Computed values

| Crystal | Case | Functional | Remark | Result |
|---|---|---|---|---|
| LiH2N | neutral Li vacancy (V_Li) in a sheet, 48-atom cell | LAK | doubtful | total magnetic moment per cell 1 μ_B |
| beta-UCdO4 | neutral U on the Cd site (U_Cd), 24-atom cell | r²SCAN | - | total magnetic moment per cell 4 μ_B; largest single-site spin moment (m_max) 0.891 μ_B |